At the PBE+D3 level, a neutral S vacancy in LuNaSSe (I41md) (32-atom cell, from the pure elements) (remark: doubtful: it includes the strain energy of another functional's geometry) shows a ΔEf of 4.93 eV.

At the vdW-DF level, a neutral v(Si) center in beta-silicon nitride (supercell size: 28 atoms, chemical potential limit: N-rich) (remark: doubtful: it includes the strain energy of another functional's geometry) shows a ΔEf of 7.87 eV.

At the PBEsol level, a neutral v(Si) center (site 1 of 3) in monoclinic Ge3Si3N8 (Pm) (28-site supercell, all Δμ = 0 relative to the elemental phases) shows a ΔEf of 11.73 eV.

At the PET-OMat-S (machine-learned potential) level, a neutral B(i) center in trigonal GaBP2 (P3m1) (36-site supercell, all Δμ = 0 relative to the elemental phases) shows a ΔEf of 2.22 eV.

According to PET-MAD-S 1.6 (machine-learned potential), a neutral La(Y) center in orthorhombic LaYNi2C4 (Pmm2) (32-site supercell, all Δμ = 0 relative to the elemental phases) has a ΔEf of 0.10 eV.

According to LDA, a neutral O vacancy (next to 5 Mg and 1 Zn) in Mg4ZnO5 (C2/m) (30-atom cell, from the pure elements) (remark: doubtful: it includes the strain energy of another functional's geometry) has a ΔEf of 6.48 eV.

According to PET-OMat-S (machine-learned potential), a neutral Nb(Pt) center in A15 Nb3Pt (Pm-3n) (supercell size: 32 atoms, chemical potential limit: Pt-rich) has a ΔEf of 2.56 eV.

According to rSCAN, a neutral v(Pd) center in rhombohedral RuPdSi4 (R-3m) (24-site supercell, all Δμ = 0 relative to the elemental phases) (remark: doubtful: it includes the strain energy of another functional's geometry) has a ΔEf of 1.90 eV.

At the r2SCAN level, a neutral Cu(Al) center in tetragonal Cu2AlGaSe4 (I-4) (40-site supercell, all Δμ = 0 relative to the elemental phases) shows a ΔEf of 2.17 eV.

According to PET-OMat-S (machine-learned potential), a neutral v(Y) center in tetragonal InYAl2N4 (P-42m) (32-site supercell, all Δμ = 0 relative to the elemental phases) has a ΔEf of 7.83 eV.

According to vdW-DF-C09, a neutral v(Sn) center (site 1 of 2) in orthorhombic Sn3GeO8 (Cmmm) (24-site supercell, all Δμ = 0 relative to the elemental phases) (remark: doubtful: it includes the strain energy of another functional's geometry) has a ΔEf of 11.03 eV.

At the SevenNet-l3i5 (machine-learned potential) level, a neutral Sc interstitial in ScYN2 (P4/mmm) (32-atom cell, from the pure elements) shows a ΔEf of 4.33 eV.